| compound | space group | system | functional | remark | result |
|---|---|---|---|---|---|
| RhNb$_4$ | I4/m, no. 87 | - | SevenNet-l3i5 (machine-learned potential) | - | stiffness matrix element C44 32.82 GPa; VRH Poisson's ratio 0.419; longitudinal wave velocity of the polycrystalline aggregate 4.976 km/s; aggregate shear-wave velocity V$_S$ 1.861 km/s; Debye temperature (elastic) 241.0 K |
| Fe$_2$MnGe$_3$ | Cmmm, no. 65 | - | PET-OMat-S (machine-learned potential) | - | formation energy per atom -0.17 eV per atom |
| ZnCaBaTe$_3$ | Cmcm, no. 63 | - | r2SCAN | - | static k value 13.5 |
| ordered W$_{0.5}$Mo$_{0.5}$S$_{1.5}$Se$_{0.5}$ | P3m1, no. 156 | +2.4% uniaxial strain parallel to [0001] | LDA | - | volume 17.9 A^3/atom |
| Ga$_2$CuAgO$_4$ | P$\bar{6}$m2, no. 187 | - | r²SCAN+D3(BJ) | - | volume 11.5 A^3/atom |
| Sr2TiRuO6 | I4/m | at 5 GPa | SevenNet-l3i5 (machine-learned potential) | - | volume 12.0 A^3/atom |
| SbGaS3 | R3c | - | PBEsol | doubtful | electron effective mass m* 0.93 m_0 |
| Pb5CdS5Se | P3m1 | +1% uniaxial strain along [0001] | HSE06 | - | calculated E$_g$ 0.95 eV |